DFT results

N4RbTcTh (#11) | r2SCAN | E_hull 35 meV/atom | cohesive energy (E_coh) 5.38 eV atom⁻¹ | ρ_calc 5.61 g/cm³ | E_form (SOC) -0.796 eV atom⁻¹
SrAgAsO4 (Imma) | r2SCAN + spin-orbit coupling | electronic band gap at the r2SCAN+SOC level 2.03 eV
AgLu2Os (#225) | r2SCAN | mean atoms-in-molecules (AIM) basin volume for Lu 14.3 Å3 | mean atoms-in-molecules (AIM) basin volume for Os 28.9 Å3 | mean atoms-in-molecules (AIM) basin volume for Ag 21.6 Å3
ClLi5S2 (#14) | r2SCAN | energy spacing of the two uppermost valence bands 0.05 eV
Ir3Mg3Si8 (#216) | r2SCAN | total DOS at the Fermi energy calculated with SOC 0.40 per eV per atom | atomisation energy per atom including spin-orbit effects 4.87 eV atom⁻¹
FeMgO4Si (#62) | r2SCAN+U | G-modulus 68.3 GPa | E-modulus 175 GPa | transverse contraction ratio 0.28 | ρ_calc 3.83 g/cm³ | inverse volume compressibility 133 GPa | elastic anisotropy index Aᵁ 0.26
AlIn3N4 (#8) | GW (G0W0@r2SCAN) | calculated E_g 1.46 eV
S3Ti2 (#9) | r2SCAN | mean atoms-in-molecules (AIM) basin volume for Ti 9.2 Å3 | mean atoms-in-molecules (AIM) basin volume for S 23.1 Å3
B4NiO10Y2 (#14) | r2SCAN+U | Ni local moment 1.67 μ_B
O5SiV2 (#70) | r2SCAN+U | mean atoms-in-molecules (AIM) basin volume for V 8.1 Å3 | mean atoms-in-molecules (AIM) basin volume for Si 2.8 Å3 | mean atoms-in-molecules (AIM) basin volume for O 14.2 Å3
Sc3MoRu4 (P4/mmm) | r2SCAN | atomic volume 15.9 Å^3/atom
Rh2S3 (#167) | r2SCAN | electron effective mass m_n* (density of states) 3.7 m0 | 300 K effective density of conduction-band states N_C 1.8e+20 cm⁻³ | energy separation between the two lowest conduction bands 0.17 eV | hole effective mass m_h* 1.0 m0 | valence-band density-of-states effective mass 1.4 m0 | N_v at room temperature 3.9e+19 cm⁻³
InZr4N3 (P63/mmc) | r2SCAN | avg. Bader charge (In) -0.92 e | avg. Bader charge (Zr) 1.71 e | avg. Bader charge (N) -1.97 e
Mn2S4Ti (#12) | r2SCAN | mean atoms-in-molecules (AIM) basin volume for Mn 11.0 Å3 | mean atoms-in-molecules (AIM) basin volume for Ti 9.1 Å3 | mean atoms-in-molecules (AIM) basin volume for S 23.7 Å3
Ge4MgRh (#140) | r2SCAN | ħω_p 3.71 eV | RMS Fermi velocity 5.26 ×10⁵ m/s | ρ_0λ product 20.5 ×10⁻¹⁶ Ω m² | smallest intraband plasma frequency 3.07 eV | maximum plasma energy ħω_p 4.75 eV | ρλ product along the best axis 13.4 ×10⁻¹⁶ Ω m²
BiNi2Zr2 (#127) | r2SCAN | volume-normalized absorption cross section of a small nanosphere in water (400–700 nm) 12 μm²/μm³ | volume-normalized absorption cross section of a small nanosphere in water (700–1350 nm) 4.2 μm²/μm³
Nb4PdTa4 (#139) | r2SCAN | atomic volume 17.6 Å^3/atom
InLi2Pt (#216) | r2SCAN | Pt 5d orbital occupancy per atom 9.2 | centre of gravity of the occupied Pt 5d states with respect to the Fermi energy -3.06 eV | In 5s orbital occupancy per atom 1.3 | centre of gravity of the occupied In 5s states with respect to the Fermi energy -5.98 eV | In 5p orbital occupancy per atom 2.5 | centre of gravity of the occupied In 5p states with respect to the Fermi energy -2.72 eV
Ni2RuTi3 (#123) | r2SCAN | optical reflectivity R at 450 nm 51 % | optical reflectivity R at 550 nm 45 % | optical reflectivity R at 633 nm 44 % | optical reflectivity R at 650 nm 45 %
AuRhSn4 (#123) | r2SCAN | E_f -0.23 eV atom⁻¹
MnTeY3 (#11) | r2SCAN+rVV10 | avg. Bader charge (Y) 1.14 e | avg. Bader charge (Mn) -1.66 e | avg. Bader charge (Te) -1.78 e
PoRb2 (#225) | r2SCAN+rVV10 | E_f -1.06 eV atom⁻¹
Ti2GaC MAX phase (P63/mmc) | r2SCAN | free-carrier plasma energy without interband screening 3.89 eV | lowest principal unscreened plasma frequency 1.95 eV | first (lowest) plasmon energy 16.62 eV | solar absorptance of an opaque sample 48 % | VLT (10 nm film) 23 % | hyperbolic spectral bandwidth Δ(ħω) 0.00 eV
CuMgPtTi (#216) | r2SCAN | avg. Bader charge (Mg) 1.60 e | avg. Bader charge (Ti) 1.48 e | avg. Bader charge (Pt) -2.33 e | avg. Bader charge (Cu) -0.76 e